First-principles data

A substitutional N impurity at the O site (next to 1 Hf and 2 Sn) in tetragonal HfSn2GeO8 (P-4m2) (1 out of 16) was studied in DFT-r2SCAN, where its cell parameter a equals 3.916 Å, its lattice constant c equals 10.24 Å, its avg. dopant–NN distance (3 neighbors) equals 2.126 Å and its relative change in volume per atom equals 1.001 %. A substitutional Mn impurity at the Cu site in monoclinic Ti3CuAl2 (P2/m) (1 out of 4) was studied in DFT-PBEsol, where its substitution energy E_sub equals 0.1 eV. A sheet of triclinic C3NH5Br (P-1) (thickness 1 layer) was studied in rVV10 (remark: doubtful), where its effective mass of electrons equals 2.19 m0. Within DFT-r2SCAN, a substitutional Au impurity at the Cd site (site 1 of 4) in trigonal Cd4Zn2S5Se (P3m1) (1 out of 12) is found to have a substitution energy E_sub of 2.1 eV. Within PBEsol+DMFT, a substitutional P impurity at the N site (site 2 of 4) in triclinic Ca4TiN4 (P-1) (1 out of 16) is found to have a largest persistent d-electron local moment in the paramagnet of 0.071 Bohr magnetons and a maximum equal-time d-shell moment of 1.423 Bohr magnetons. monoclinic Pd7Cu5 (C2/m) was studied in HSE12s, where its DOS near EF (about ±0.4 eV) equals 0.504 states/eV per atom. hexagonal Ti5Sn4 (P6_3/mcm) was studied in HISS, where its DOS near EF (about ±0.4 eV) equals 0.505 states/eV per atom. The (11-20) surface of Ca2NBr (R-3m) (5.5 Å film) was studied in DFT (LDA) (remark: doubtful: it includes the strain energy of another functional's geometry), where its surface energy equals 1.1 J m-2. Within r²SCAN+D3(BJ), neutral H in an interstitial position in tetragonal V5Ga3 (I-4m2) (32-site supercell, μ_V at the V-rich limit) (remark: doubtful: the cell's symmetry or starting geometry may have kept it from a lower structure) is found to have a ΔEf of 0.4 eV. Within DFT-PBEsol, a neutral vacant Mg site (next to 2 In and 10 Mg) in hexagonal Mg14InBi (P-6m2) (cell size N_atoms = 48) (remark: doubtful) is found to have a DOS near EF (about ±0.4 eV) of 0.414 states/eV per atom. Within PBEsol+SOC, Zr2Fe3Si (P63/mmc) is found to have a calculated band gap of 0.0 eV. A substitutional Ga impurity at the Al site (13-fold site) in beta-Mn3Al9Si (1 out of 18) was studied in SOGGA11 (remark: doubtful: the moment doesn't fit the electron count, so bands are partly filled on this k-mesh), where its net magnetic moment of the simulation cell (spin only) equals 5.033 Bohr magnetons and its max. atomic spin moment ms equals 1.005 Bohr magnetons. A neutral Se-on-Te antisite (site 1 of 2) in Pb6SSe3Te2 (P4mm) (24-atom cell) was studied in r²SCAN+rVV10, where its calculated largest Eg near the Fermi energy equals 0.527 eV and its calculated energy gap between occupied and unoccupied states equals 0.527 eV. Within PBEsol+DMFT, monoclinic Cs4CrSe3S (Cm) is found to have a largest persistent d-electron local moment in the paramagnet of 2.201 Bohr magnetons and a maximum equal-time d-shell moment of 2.637 Bohr magnetons. Within DFT (LDA), LiTiTe2 (P-3m1) is found to have a total magnetic moment per atom of 0.1 μB per atom. A substitutional Zr impurity at the In site in rock-salt indium phosphide (Fm-3m) (1 out of 16) was studied in SCAN+rVV10 (remark: doubtful: it includes the strain energy of another functional's geometry), where its substitution energy E_sub equals -2.4 eV.